First-principles data

Task: estimate the MACE-MPA-0 (machine-learned potential) result for AgBi2SbTe4 (I4/mmm).
Answer: formation energy per atom -0.1 eV/atom

Task: estimate the rev-vdW-DF2 result for Br₂IOV (C2/m, No. 12).
Answer: formation energy per atom -1.4 eV/atom

Task: estimate the DFT (r2SCAN) result for Sc2IrNi3 (R-3m).
Answer: formation energy per atom -0.6 eV/atom

Task: estimate the DFT (PBEsol) result for AgRh₂Si (P4/mmm, No. 123).
Answer: formation energy per atom -0.5 eV/atom